[DFT-PBEsol] Hg1 Ir2 Mo1 [P4/mmm, #123]: theoretical E_gap = 0.00 eV
[DFT (r2SCAN)] Ga1 Na1 Te2 [P-4m2, #115], -0.5% (001) biaxial strain: theoretical E_gap = 0.68 eV